{"formula": "beta-W-type InNb3", "case": "molybdenum substituting for niobium (MoNb), 1 in every 24 substituted", "xc": "r2SCAN", "lattice constant a [Å]": 5.298, "mean distance from the doped site to its 14 nearest neighbours [Å]": 3.064, "change in volume per atom [%]": -0.478}
{"formula": "monoclinic C3Si2Ti", "sg": "#8", "xc": "r2SCAN", "lattice constant a [Å]": 16.64, "lattice constant b [Å]": 3.169, "lattice constant c [Å]": 5.101}
{"formula": "trigonal Ca9O2Sn3", "sg": "#164", "case": "gallium substituting for tin (GaSn) (site 2 of 2), 1 in every 6 substituted", "xc": "r2SCAN", "lattice constant a [Å]": 6.889, "lattice constant c [Å]": 8.445, "mean distance from the doped site to its 12 nearest neighbours [Å]": 3.435, "change in volume per atom [%]": -0.501}
{"formula": "orthorhombic In3La5O", "sg": "#69", "case": "tin substituting for indium (SnIn) (9-fold site), 1 in every 12 substituted", "xc": "r2SCAN", "lattice constant a [Å]": 12.18, "lattice constant b [Å]": 12.15, "lattice constant c [Å]": 14.99, "mean distance from the doped site to its 9 nearest neighbours [Å]": 3.383, "change in volume per atom [%]": -0.149}
{"formula": "tetragonal Au3Ca2Ga4Rh", "sg": "#115", "xc": "r2SCAN", "lattice constant a [Å]": 4.184, "lattice constant c [Å]": 11.07}
{"formula": "monoclinic MoO5Zr", "sg": "#15", "case": "nitrogen substituting for oxygen (NO) (site 2 of 3), N doping level: 5%", "xc": "r2SCAN", "lattice constant a [Å]": 8.283, "lattice constant b [Å]": 8.067, "lattice constant c [Å]": 7.950, "mean distance from the doped site to its nearest neighbour [Å]": 1.743, "change in volume per atom [%]": 0.100}
{"formula": "Sr3Cu2Fe2As4", "sg": "P-3m1", "case": "La substituting for Sr (next to 6 As and 6 Cu), 1 in 9", "xc": "PBEsol", "lattice constant a [Å]": 4.085, "lattice constant c [Å]": 15.61, "mean distance from the doped site to its 12 nearest neighbours [Å]": 3.175, "change in volume per atom [%]": -0.516}
{"formula": "tetragonal Al2CrMn", "sg": "#99", "xc": "r2SCAN", "lattice constant a [Å]": 2.911, "lattice constant c [Å]": 5.854, "density [g/cm³]": 5.384, "mean distance to the nearest neighbour [Å]": 2.464, "shortest distance between two atoms [Å]": 2.434}
{"formula": "Sc3Pd2NiSn3", "sg": "P31m", "case": "In substituting for Sn, 1 in 9", "xc": "r2SCAN", "lattice constant a [Å]": 7.439, "lattice constant c [Å]": 3.500, "mean distance from the doped site to its 4 nearest neighbours [Å]": 2.736, "change in volume per atom [%]": -0.230}
{"formula": "Al2Co2Ti", "case": "film with its surfaces parallel to the (100) planes, thickness t ≈ 11 Å", "xc": "PBEsol", "lattice constant a [Å]": 2.806, "lattice constant b [Å]": 15.82, "mean distance to the nearest neighbour [Å]": 2.419, "height between the outermost atoms [Å]": 9.835}
{"formula": "Ni2CuZn5", "sg": "I4/mmm", "case": "Pd substituting for Cu, 1 in 4", "xc": "r2SCAN", "lattice constant a [Å]": 5.299, "lattice constant c [Å]": 7.103, "mean distance from the doped site to its 12 nearest neighbours [Å]": 2.641, "change in volume per atom [%]": 0.965}
{"formula": "monoclinic ordered Ga0.5Al0.5P0.5Sb0.5", "sg": "#10", "xc": "r2SCAN", "lattice constant a [Å]": 7.157, "lattice constant b [Å]": 4.121, "lattice constant c [Å]": 7.177}
{"formula": "orthorhombic ordered GaP0.25As0.5Sb0.25", "sg": "#38", "xc": "r2SCAN", "lattice constant a [Å]": 4.053, "lattice constant b [Å]": 8.123, "lattice constant c [Å]": 11.46}
{"formula": "hexagonal MoNbSe2Te2", "sg": "#187", "case": "chlorine substituting for tellurium (ClTe), 1 in every 8 substituted", "xc": "r2SCAN+rVV10", "lattice constant a [Å]": 3.479, "lattice constant c [Å]": 13.29, "mean distance from the doped site to its 3 nearest neighbours [Å]": 2.483, "change in volume per atom [%]": -2.748}
{"formula": "cubic CoCuNiTi", "sg": "#216", "case": "platinum substituting for nickel (PtNi), 1 in every 8 substituted", "xc": "r2SCAN", "lattice constant a [Å]": 5.746, "mean distance from the doped site to its 8 nearest neighbours [Å]": 2.556, "change in volume per atom [%]": 1.513}
{"formula": "tetragonal As4BeMgSi2", "sg": "#82", "xc": "r2SCAN", "lattice constant a [Å]": 5.577, "lattice constant c [Å]": 10.88}
{"formula": "tetragonal As4BeGe2Zn", "sg": "#82", "xc": "HSE06", "lattice constant a [Å]": 5.538, "lattice constant c [Å]": 11.06, "density [g/cm³]": 5.084, "mean distance to the nearest neighbour [Å]": 2.337, "shortest distance between two atoms [Å]": 2.275}
{"formula": "cubic InPtZr6", "sg": "#200", "case": "tungsten substituting for zirconium (WZr), 1 in every 24 substituted", "xc": "r2SCAN", "lattice constant a [Å]": 5.509, "mean distance from the doped site to its 14 nearest neighbours [Å]": 3.148, "change in volume per atom [%]": -1.313}
{"formula": "orthorhombic Cd3PbSe3Te", "sg": "#25", "case": "antimony substituting for tellurium (SbTe), 1 in every 4 substituted", "xc": "r2SCAN", "lattice constant a [Å]": 4.455, "lattice constant b [Å]": 9.133, "lattice constant c [Å]": 6.465, "mean distance from the doped site to its 4 nearest neighbours [Å]": 2.757, "change in volume per atom [%]": -0.354}
{"formula": "rhombohedral PdRuSi4", "sg": "#166", "case": "aluminum substituting for silicon (AlSi) (4-fold site), Al doping level: 25%", "xc": "r2SCAN", "lattice constant a [Å]": 4.002, "mean distance from the doped site to its 4 nearest neighbours [Å]": 2.512, "change in volume per atom [%]": 1.238}
{"formula": "monoclinic AsGa6N3P2", "sg": "#6", "case": "zinc substituting for gallium (ZnGa) (site 4 of 6), 1 in every 12 substituted", "xc": "r2SCAN", "lattice constant a [Å]": 6.258, "lattice constant b [Å]": 3.451, "lattice constant c [Å]": 8.618, "mean distance from the doped site to its nearest neighbour [Å]": 1.977, "change in volume per atom [%]": -0.872}
{"formula": "GdCuGe", "sg": "P63/mmc", "xc": "PBEsol", "lattice constant a [Å]": 4.189, "lattice constant c [Å]": 7.470, "density [g/cm³]": 8.584, "mean distance to the nearest neighbour [Å]": 2.631, "shortest distance between two atoms [Å]": 2.419}
{"formula": "tetragonal AgNi2Si", "sg": "#123", "xc": "r2SCAN", "lattice constant a [Å]": 2.730, "lattice constant c [Å]": 6.589, "density [g/cm³]": 8.568, "mean distance to the nearest neighbour [Å]": 2.434, "shortest distance between two atoms [Å]": 2.336}
{"formula": "orthorhombic HfN2Ti2", "sg": "#71", "xc": "r2SCAN", "lattice constant a [Å]": 3.116, "lattice constant b [Å]": 4.108, "lattice constant c [Å]": 9.611, "density [g/cm³]": 8.159, "mean distance to the nearest neighbour [Å]": 2.098, "shortest distance between two atoms [Å]": 2.067}
{"formula": "trigonal Fr2I3K", "sg": "#164", "xc": "r2SCAN", "lattice constant a [Å]": 5.375, "lattice constant c [Å]": 26.85, "density [g/cm³]": 4.281, "mean distance to the nearest neighbour [Å]": 3.805, "mean distance from I to its 6 nearest neighbours [Å]": 3.831}
{"formula": "trigonal AsBaHMg", "sg": "#156", "case": "germanium substituting for arsenic (GeAs), 1 in every 9 substituted", "xc": "r2SCAN", "lattice constant a [Å]": 4.533, "lattice constant c [Å]": 5.062, "mean distance from the doped site to its 3 nearest neighbours [Å]": 2.680, "change in volume per atom [%]": 0.074}
{"formula": "B2 InPd", "case": "chromium substituting for palladium (CrPd), 1 in every 16 substituted", "xc": "r2SCAN", "lattice constant a [Å]": 3.274, "mean distance from the doped site to its 8 nearest neighbours [Å]": 2.889, "change in volume per atom [%]": 0.610}
{"formula": "monoclinic ordered Sc0.625Ga0.375N", "sg": "#10", "xc": "r2SCAN", "lattice constant a [Å]": 5.354, "lattice constant b [Å]": 6.251, "lattice constant c [Å]": 5.416}
{"formula": "tetragonal Al2CoCu2", "sg": "#107", "case": "manganese substituting for cobalt (MnCo), 1 in every 5 substituted", "xc": "r2SCAN", "lattice constant a [Å]": 2.954, "lattice constant c [Å]": 14.22, "mean distance from the doped site to its 14 nearest neighbours [Å]": 2.683, "change in volume per atom [%]": 1.598}
{"formula": "hcp Fe", "sg": "#194", "case": "substitutional tin atom (SnFe), 1 in every 36 substituted", "xc": "r2SCAN", "lattice constant a [Å]": 2.554, "lattice constant c [Å]": 4.408, "mean distance from the doped site to its 12 nearest neighbours [Å]": 2.679, "change in volume per atom [%]": 26.23}
{"formula": "monoclinic As4Hf2Ni2Pt2Ti", "sg": "#6", "case": "palladium substituting for nickel (PdNi) (9-fold site), 1 in every 6 substituted", "xc": "r2SCAN", "lattice constant a [Å]": 6.421, "lattice constant b [Å]": 3.841, "lattice constant c [Å]": 7.422, "mean distance from the doped site to its 9 nearest neighbours [Å]": 2.667, "change in volume per atom [%]": 0.957}
{"formula": "monoclinic CdCu2S3SeSn", "sg": "#8", "case": "aluminum substituting for tin (AlSn), 1 in every 4 substituted", "xc": "r2SCAN", "lattice constant a [Å]": 7.942, "lattice constant b [Å]": 7.917, "lattice constant c [Å]": 6.758, "mean distance from the doped site to its 4 nearest neighbours [Å]": 2.307, "change in volume per atom [%]": -1.819}